First-principles data

With r2SCAN+D3(BJ), we obtain for Hf<sub>4</sub>S<sub>5</sub>Te<sub>3</sub> in Pm (uniaxial strain ∥ [100]: +1.6%) a longest distance from Te to its first shell of neighbours of 2.907 Å and a mean transverse strain of -0.284 %.

Calculations on gamma-InSe (under +3% shear between [1-100] and [0001]) with PBEsol+D3 (remark: without LO-TO splitting) yield a highest zone-center phonon frequency of 234 cm⁻¹. In the lab, unstrained InSe (γ (3R), R3m) shows a highest zone-centre phonon of 225 cm⁻¹ (single crystal, A1 nonpolar mode, Raman scattering).

Calculations on AgCoPd<sub>2</sub>As<sub>2</sub> in P-4m2 (in the RhCoPd<sub>2</sub>As<sub>2</sub> lattice) with HISS (remark: doubtful: the cell isn't fully relaxed) yield a net magnetic moment of 0.30 μB per atom.

Calculations on Ca<sub>3</sub>SeC<sub>3</sub> in P-6m2 (biaxially strained by +2% in the (0001) plane) with HSE06 hybrid DFT yield a volume of 19.7 Å³ per atom.

With PET-OMat-S (machine-learned potential), we obtain for RbMgAs in P4/nmm a volume of 29.6 Å³ per atom.

With DFT (PBEsol), we obtain for Al<sub>3</sub>P<sub>2</sub>Sb in I-4m2 (uniaxial strain ∥ [001]: -1%) an energy relative to the unstrained cell of 0.492 meV/atom and a uniaxial stress, positive in tension of -0.656 GPa.

Calculations on VCo<sub>2</sub>Zn in P4/mmm (under +4.5% shear between [110] and [001]) with PET-OMat-S (machine-learned potential) yield a lowest optical phonon at the zone centre (negative if imaginary) of 168.9 cm⁻¹.

With MACE-MPA-0 (machine-learned potential), we obtain for chalcostibite CuSbS<sub>2</sub> a lowest optical phonon at the zone centre (negative if imaginary) of 31.12 cm⁻¹.

Calculations on SnPbMg2SeTe3 in Pm with SevenNet-l3i5 (machine-learned potential) yield a formation energy of -0.60 eV per atom.

With DFT (PBEsol), we obtain for HfZr3Ti2N6 in P-3m1 (remark: without LO-TO splitting) a highest zone-center phonon frequency of 558 cm⁻¹.

With DFT (PBEsol), we obtain for TiCoCuAl in Pmmm a density of states within about 0.2 eV of the Fermi level of 0.781 states/eV per atom, a mean Fermi velocity of 3.300 10⁵ m/s, a shear modulus (Hill average) of 67.75 GPa, a Young's modulus (Hill average) of 179.1 GPa, a Poisson's ratio (Hill average) of 0.321 and a longitudinal speed of sound in a polycrystal of 6.309 km/s.

Calculations on CaAg2In in Fm-3m (on the lattice of YAg2In) with HSE06 hybrid DFT (remark: doubtful) yield a mean Fermi velocity of 9.323 10⁵ m/s.

Calculations on In4NP2As in R3m (at 4 GPa) with r2SCAN meta-GGA yield a lattice constant a of 3.980 Å, a lattice constant c of 39.47 Å, a density of 5.613 g/cm³, a mean distance to the nearest neighbour of 2.390 Å, a shortest distance from In to its first shell of neighbours of 2.152 Å and a longest distance from In to its first shell of neighbours of 2.592 Å.

With HSE06 hybrid DFT, we obtain for Cs2CoS2F in P-3m1 (remark: without LO-TO splitting) a highest zone-center phonon frequency of 356 cm⁻¹.

Calculations on RbLiBr<sub>2</sub> in Immm (uniaxial strain ∥ [100]: +0.75%) with MACE-MPA-0 (machine-learned potential) yield an energy relative to the unstrained cell of 0.131 meV/atom and a uniaxial stress, positive in tension of 0.165 GPa.

Calculations on Co<sub>3</sub>PdNi<sub>8</sub> in C2/m with DFT (PBEsol) yield a formation energy of 0.03 eV per atom.